{"formula": "VNbC2", "sg": "No. 166", "case": "neutral vanadium antisite on the niobium site, 28 atoms/cell", "xc": "GGA-PBEsol", "DOS within ~0.4 eV of EF [states/eV per atom]": 0.485}
{"formula": "HfZr2N3", "sg": "Immm", "case": "C substituting for N (site 1 of 2), 16.7% C", "xc": "revPBE", "remark": "doubtful: the k-mesh, or the interpolation on it, may be too coarse", "DOS within ~0.4 eV of EF [states/eV per atom]": 0.280}
{"formula": "TiNbB2", "sg": "No. 38", "xc": "r2SCAN+D3(BJ)", "DOS within ~0.4 eV of EF [states/eV per atom]": 0.374}
{"formula": "Ti5Ga4", "sg": "No. 193", "case": "Ge_Ga (9-fold site), sublattice concentration 1/16", "xc": "r²SCAN", "DOS within ~0.4 eV of EF [states/eV per atom]": 0.946}